trigonal Al₄N₂AsSb [P3m1, #156] by DFT-PBEsol -> crystallographic density Dx 4.366 g/cc, mean distance to the closest neighbouring atom 2.167 Å, cell parameter a 3.165 Å, cell length c 14.58 Å, mean first-shell distance at the Al site 2.132 Å